Simulation summary

According to r2SCAN, Mn at the Σ11 (113)[1-10] symmetric tilt grain boundary in bcc Mo (one solute atom per 0.99 nm²) (remark: this method missed its lab check) has an E_seg,min (from a bulk Mo substitutional site, negative if bound) of -0.69 eV.
According to r2SCAN, S at the Mo(110)/bcc Ta(110) coincidence interface (one solute atom per 0.63 nm², matched at 9:8 surface cells, rotated by 19.5°, Ta strained by 1.1% and 1.1%) (remark: not checked against measurements; an idealized interface, with no sites tried inside the Ta; an atom of the conductor has entered the other material) has an E_seg,min (from a bulk Mo substitutional site, negative if bound) of -2.40 eV.
At the r2SCAN level, Nb at the coincidence interface of Mo(001) with TiN(001) (substituting for Mo 2.9 Å from the interface plane, one solute atom per 0.79 nm², matched at 8:9 surface cells, rotated by 45°, TiN strained by -0.7% and -0.7%) (remark: not checked against measurements; an idealized interface, with no sites tried inside the TiN) shows an E_seg relative to a substitutional site in bulk Mo (negative if bound) of 0.04 eV.
According to r2SCAN, interfacial S in the Mo(110)/SiO2(0001) coincidence interface (crystalline SiO2, α-quartz structure, O-terminated) (substituting on the most compressed Mo site, one solute atom per 1.19 nm², matched at 17:6 surface cells, rotated by 4.7°, SiO2 strained by -0.9% and -4.3%) (remark: not checked against measurements; an idealized interface, with no sites tried inside the SiO2; the partner has distorted) has an E_seg relative to a substitutional site in bulk Mo (negative if bound) of -2.46 eV.